brookite-type TiO2 in which zirconium replaces 4 of the titanium atoms in 8 formula units, SQS, no configurational averaging, zero stress, space group: P1
functional: r²SCAN+rVV10
remark: not checked against measurements; the brookite cell is partly reconstructed; the brookite cell's phonons weren't tested
smallest unit-cell parameter: 5.207 angstrom
second-longest lattice constant: 5.372 angstrom
max(a, b, c): 9.859 angstrom
cell volume divided by the number of formula units: 34.36 Å^3
maximum atomic displacement from ideal positions: 0.78 angstrom

aqueous Si–O bond cleavage by H2O, assisted by H3PO4, in the low-k organosilicate model cluster Si(CH3)3-OSiH3, adduct-free direct pathway, 1 M etchant, 3 added explicit waters
functional: ωB97M-V/SMD//B3LYP-D4
remark: this method missed its lab check
gas-phase electronic component of the free-energy barrier at 25 °C: 51.5 kJ mol⁻¹
continuum solvation contribution to ΔG‡ at 25 °C: -15.1 kJ mol⁻¹
zero-point energy contribution to the Gibbs free energy of activation at 25 °C: 8.7 kJ mol⁻¹
thermal enthalpy contribution to ΔG‡ at 25 °C: -0.6 kJ mol⁻¹
entropy correction (-TΔS) to the Gibbs activation energy at 25 °C: 55.2 kJ mol⁻¹

amorphous In-Ga-Zn-O (In:Ga:Zn = 1:3:6), O atom (bonded to 2 Ga; 3.77 Å from the defect) at an O vacancy holding one H (charge +1; as H on metal; the missing O was bonded to 2 Ga and 1 Zn; nearest metals Ga at 1.8 Å, Zn at 2.3 Å, Ga at 2.3 Å, Zn at 3.1 Å and Ga at 3.1 Å)
functional: r²SCAN
remark: such values missed their lab check; a learned potential made the glass; the sign means little, as η is near 1
NQCC C_Q for ¹⁷O: 5.22 MHz
η (EFG): 1

initially unpassivated RuAl(110) with bromine adsorbed to an areal density of 4.0 atoms/nm², reaction Br(g) → Br(surface), 1.00 nm^2 surface supercell
functional: r²SCAN+rVV10
remark: this method missed its lab check; r2SCAN+rVV10's magnetism here may be an artefact
mean differential reaction energy over the range from zero to this coverage: -3.59 eV

zinc-blende aluminum arsenide, interstitial nickel, neutral point defects, number density 1·10²⁰ cm⁻³
functional: HSE06 (partly with r²SCAN force constants) + T-matrix and Boltzmann transport
remark: the same calculation in r2SCAN missed its lab check; rough, as an atom is too loosely held to be harmonic
⟨τph-def⁻¹⟩ at 0.5 THz: 0.016 ns⁻¹
⟨τph-def⁻¹⟩ at 1 THz: 0.38 ns⁻¹
⟨τph-def⁻¹⟩ at 1.5 THz: 4.6 ns⁻¹
⟨τph-def⁻¹⟩ at 2 THz: 28 ns⁻¹
⟨τph-def⁻¹⟩ at 3 THz: 69 ns⁻¹
⟨τph-def⁻¹⟩ at 4 THz: 73 ns⁻¹

alpha-Al2O3 (space group R-3c), C on O's site next to a vacancy of O, charge -1, spin 1/2, about C1 symmetry, nucleus: Al with 4 O at 1.82 to 2.04 Å and 1 C at 1.88 Å, 3.63 Å from the atom with the most spin
functional: HSE06
remark: the isotropic part lacks core polarization
a_iso(²⁷Al): -24.7 MHz
²⁷Al anisotropic hyperfine constant b (A∥ = a + 2b): 4.04 MHz

the gas-phase dissociation 2-C4F6 → CF3CC + CF3, parent molecule: hexafluoro-2-butyne
functional: PBE0-D3(BJ)//ωB97X-D3(BJ)
remark: not checked against measurements
dissociation energy at 0 K: 5.28 eV

polar orthorhombic HfO2 (space group 29) with cation-site Ca at 3.12% and compensating O vacancies on 1.56% of the O sublattice, unstressed, disorder represented by a single Hf31CaO63 quasirandom cell
functional: LDA
remark: not checked against measurements
unit-cell parameter a: 5.185 angstrom
cell parameter b: 4.981 angstrom
unit-cell dimension along the c axis: 5.017 angstrom

IGZO (InGaZnO4) (space group P2/m), substitutional aluminum on the zinc site adjacent to the oxygen self-interstitial, Ga and Zn ordered in rows, charge -1, on the O site with 2 Ga at 1.89 to 1.90 Å and 2 Zn at 1.99 to 2.34 Å, atom: O with 1 Al at 1.76 Å, 1 Ga at 1.79 Å and 1 Zn at 2.04 Å, part of the defect
functional: r²SCAN ΔSCF
remark: such values missed their lab check
O 1s core-level shift with respect to the site-averaged pristine bulk value: -1.75 eV
O 1s initial-state CLS vs. site-averaged O in the defect-free host: -2.18 eV
final-state contribution to the O 1s core-level shift relative to the average over O sites in the perfect crystal: 0.43 eV

amorphous HfO2 with 6.7 OH per nm², full inhibitor layer of methanesulfonic acid (bound by MeSO3H + OH* → CH3SO3* + H2O), 1.19 nm² cell, 4.2 molecules per nm²
functional: rev-vdW-DF2//r²SCAN+rVV10
remark: r2SCAN+rVV10 missed its lab check on layers' densities and losses; one patch of a glass that a learned potential made
total reaction energy of the layer divided by its number of molecules: -0.82 eV
reaction energy for reinstating the most weakly bound molecule in the layer: -0.19 eV

aqueous Si-Sn scission with HF as the etching species (SiH3-SnH3 cluster for SiGeSn), 3 extra explicit H2O, [etchant] = 1 M, associative pathway
functional: ωB97M-V/SMD//B3LYP-D4
remark: this method missed its lab check
ΔG(separated reactants → reactant complex) at 25 °C: 31.0 kJ mol⁻¹
relative Gibbs free energy of TS1 (Si-F bond forming and 2 H transfers, 25 °C, separated reactants set to zero): 66.4 kJ mol⁻¹
G_rel of the 1st intermediate (adduct, T = 25 °C, referenced to separated reactants): 65.8 kJ mol⁻¹
Gibbs energy of the 2nd intermediate with respect to the infinitely separated reactants at 25 °C (bond ruptured, new group attached to the centre): 61.8 kJ mol⁻¹
G(TS3, 2 H transfers) − ΣG(isolated reactants) at 25 °C: 65.8 kJ mol⁻¹
free energy of the product complex with respect to the isolated reactants at 25 °C: -39.5 kJ mol⁻¹

near-interface W_In in an a-Al2O3/a-In3GaZn2O8 stack, distance from interface 1 into the amorphous In3GaZn2O8: 2.5 Å
functional: HSE06
remark: one site in one model; one charge is only metastable; the glass itself may hold the carrier; this method missed its lab check
E(+3/+2) − EV, with EV of amorphous In3GaZn2O8: 2.48 eV

pair of neutral Tc and Te atoms in vacuum, ΔE = E_pair − ΣE_atom, lowest electronic state identified
functional: scalar-relativistic CCSD(T)
remark: not checked against measurements
V(r = 1.5 Å): 31.70 eV
V(r = 1.6 Å): 19.55 eV
V(r = 1.8 Å): 6.343 eV
V(r = 2 Å): 0.413 eV
V(r = 2.2 Å): -2.067 eV

the aqueous cleavage of the Ga-O bond of GaF2(H2O)-OGa(OH)2(H2O) (a cluster model of Ga2O3) by HF with H3O⁺, 3 further explicit waters, etchant at 1 mol/L, its parts already together, a path on which the metal first binds the new group
functional: r²SCAN-D4/SMD//B3LYP-D4
remark: this method missed its lab check; the change with temperature is unreliable; the metal has fewer neighbors than in many solids, so may react far more easily than its film; the metal may hold too few waters; ωB97M-V's barriers on metals are below measured ones; forms with a further bridge, which can be much lower, were left out
base-10 logarithm of the per-bond Eyring rate in s⁻¹ at 80 °C and a pre-associated etchant concentration of 1 mol L⁻¹: 6.8

silicon dangling bond back-bonded to three silicon atoms near the interface of Al2O3 with Si(001), 0.9 Å into the Si from interface 1, the upper (001) face of Si against Al2O3, total charge 0, reaction: Si-H + H2O → Si-OH + H2
functional: RPBE
remark: one path at one site in one model; not checked against measurements
E_rel of the initial state (ref. charge-neutral passivated site alone and free H2O): 0.85 eV
final-state energy minus the summed energies of the separate neutral passivated site and gas-phase H2O molecule: 0.64 eV

wurtzite Al0.83Sc0.17N with 4.17% La on the cation sublattice, unstressed, disorder represented by a single Al38Sc8La2N48 quasirandom cell
functional: LDA
static dielectric constant in the c-plane, strain-clamped: 9.89
static dielectric tensor component ε33 at fixed strain: 12.29

P21/c monoclinic phase of HfO2 with Sr dopants at 3.12% of cation sites and charge-neutralizing O vacancies at 1.56% of sites, polar-phase (111) in-plane lattice, ε∥ = -1%, this phase in its lowest-energy epitaxial orientation, single quasirandom Hf31SrO63 supercell
functional: r²SCAN+rVV10
remark: the monoclinic phase is strongly distorted
mean qB(Sr): 1.59 e
mean qB(Hf): 2.72 e
mean qB(O): -1.37 e

the aqueous equilibrium [Sb(OH)3] + C3H4O4 ⇌ [Sb(C3H2O4)(OH)(H2O)2], ligand, in any protonation state: malonate
functional: PBE0-D3(BJ)/SMD//B3LYP-D4 with 12 explicit outer waters
remark: not checked against measurements, and ωB97M-V/SMD's mean absolute error on binding constants is 1.8 log units
logarithm of the equilibrium constant (log_10 K) at 25 °C: 1.5

free-standing (112)-oriented anatase TiO2 film (I41/amd, 3 cation layers thick), zero adsorbate coverage
functional: one-shot HSE06 on r²SCAN+rVV10 orbitals and geometries
remark: not checked against measurements
surface energy σ (mean of both faces): 0.83 J m-2

bare W(110) surface, inhibitor layer of butanal (bound by butanal → C4H7O* + ½ H2), simulation cell cross-section 1.48 nm²
functional: optB88-vdW//r²SCAN+rVV10
remark: r2SCAN+rVV10 missed its lab check on layers' densities and losses
incremental reaction energy per molecule from 4 to 4.7 molecules per nm²: -0.21 eV

F on O's site in a stack of amorphous Al2O3 between TaN(001) electrodes with 4.8 more O per nm², 2.1 Å from the electrode's outer plane at interface 1, at a site bonded to 2 Al + 1 Ta, 8.0×10¹³ per cm²
functional: LAK
remark: one site in one model
electrons donated by the defect to the electrode (Bader): 0.43
Q_Bader(F): -0.89 e

process SiH3F + H2O → HF + SiH3(OH) in the aqueous phase, undissociated species, c = 1 mol/L, pure H2O as implicit solvent only
functional: ωB97M-V/C-PCM//B3LYP-D4
remark: checked against only a few measurements
ΔrG(25 °C): 29.6 kJ mol⁻¹

wurtzite GaN (space group P63mc), Be migration by the vacancy mechanism, path: the lowest for long-range travel within one plane, on Ga's site, paired with a vacancy of Ga, charge -4
functional: HSE06
remark: the pair may not be bound; a rival form or path lies close; not checked against measurements
minimum eigenvalue of ΔPij = Pij(saddle) − ⟨Pij(ground state)⟩, averaged over orientations, P being the elastic dipole tensor (positive for expansion): 3.4 eV
ΔP2 (ΔP1 ≤ ΔP2 ≤ ΔP3), principal values of the saddle-point elastic dipole minus the orientation-averaged ground-state dipole, positive = expansive: 8.1 eV
maximum eigenvalue of the elastic dipole difference P_saddle − ⟨Pgs⟩, with ⟨ ⟩ the average over orientations (positive = expansive): 11.1 eV

silicon-I, substitutional bismuth atom adjacent to interstitial nitrogen, defect charge 0, Cs point symmetry
functional: PBEsol at r²SCAN's lattice
average N–Si bond length (3 bonds of the defect N, 64-site supercell, single k-point): 1.741 angstrom